Q: What does r²SCAN give for B2 MnAu (space group Pm-3m) (-3% equibiaxial strain in (111))?
A: The magnetization M is 0.00 μ_B/atom.

Task: estimate the GGA-PBEsol result for Mn2ZnS3 (space group Immm) (uniaxially strained by +3% along [001]) (remark: not the ground state).
Answer: magnetization M 1.45 μ_B/atom

Task: estimate the DFT-LDA result for Bi2IrCoO6 (space group P4mm).
Answer: magnetization M 0.23 μ_B/atom

Q: What does PBE+U give for RbK2Ni3F9 (space group P6_3/mmc)?
A: The magnetization M is 0.00 μ_B/atom.

Task: estimate the GGA-PBEsol result for hexagonal Gd2O3 (space group P-3m1) (-4.5% uniaxial strain along [1-100], other dimensions held).
Answer: magnetization M 2.80 μ_B/atom

Task: estimate the r²SCAN result for BaInCrO4 (space group P-6).
Answer: magnetization M 0.14 μ_B/atom

Task: estimate the WC result for RhCo (space group P-6m2).
Answer: magnetization M 1.25 μ_B/atom

Q: What does GGA-PBEsol give for Cr3Fe3Sn2 (space group Amm2)?
A: The magnetization M is 0.87 μ_B/atom.

Q: What does GGA-PBEsol give for NiCrO4 (space group Cmcm) (-0.5% uniaxial strain along [100])?
A: The magnetization M is 0.33 μ_B/atom.

Task: estimate the DFT-LDA result for TiAlO3 (space group R3c).
Answer: magnetization M 0.20 μ_B/atom

Q: What does HSE give for a two-dimensional structure of GdLaBr6?
A: The magnetization M is 0.88 μ_B/atom.

Q: What does r²SCAN give for Cs2CoC2O6 (space group Fdd2)?
A: The magnetization M is 0.00 μ_B/atom.

Task: estimate the PBE+U result for Ag2CrGeO5 (space group P4/nmm).
Answer: magnetization M 0.22 μ_B/atom

Q: What does optB88-vdW give for BaCrSb2 (space group I4/mmm) (P = 2 GPa)?
A: The magnetization M is 0.00 μ_B/atom.

Q: What does GGA-PBEsol give for CoAl (space group P-3m1)?
A: The magnetization M is 0.00 μ_B/atom.

Task: estimate the PBE+U result for Eu4ZrAl15 (space group R-3m).
Answer: magnetization M 0.00 μ_B/atom